Computed values

Q: What does r²SCAN+rVV10 give for the reaction O-H* + HfCp(NMe2)3 → O-Hf(C5H5)(NMe2)2* + HNMe2 (HfCp(NMe2)3 = (cyclopentadienyl)tris(dimethylamido)hafnium) at a full inhibitor layer of butylphosphonic acid (bound by BuPO3H2 + OH* → PC4H10O3* + H2O; 3.4 per nm²), less one molecule per cell, on amorphous SiO2 with 4.1 OH/nm² (A = 1.45 nm² per cell) (remark: a spectator ligand has slipped on or left its metal; one patch of a glass that a learned potential made; the slab has a lower form)?
A: The atoms-in-molecules (AIM) charge of the reacting O atom at the transition state is -1.59 e, the atoms-in-molecules (AIM) charge of the reacting H atom at the transition state is 0.47 e, the atoms-in-molecules (AIM) charge of the reacting Hf atom at the transition state is 2.48 e and the atoms-in-molecules (AIM) charge of the reacting N atom at the transition state is -1.19 e.